{"compound": "Ge(100)-(2×1), with one H on each dimer atom", "system": "band of the C-H stretch of CH3 bonded to N (the higher in wavenumber of 2 such; 2 modes per cell) at the reacting site after the step Ge-H* + SiMe3(NMe2) → Ge-NMe2* + SiHMe3, 1.3 nm² cell", "method": "PBEsol", "remark": "the product may have lower forms", "average bond length for the stretching mode [Å]": 1.108}